Crystal & System & Method & Remark & Transition level above valence band of monoclinic HfO2 (+4/+2) [eV] \\
\hline
an O vacancy with added 2 H near the interface of monoclinic HfO2(001) on amorphous SiO2 & 0.7 Å into the monoclinic HfO2 from interface 1 & r2SCAN meta-GGA & one site in one model; the passivant doesn't stay bonded at the defect; a nearby site is lower; a lower state of another sort isn't counted; its depth differs with its charge; the same calculation in HSE06 missed its lab check & 1.53 \\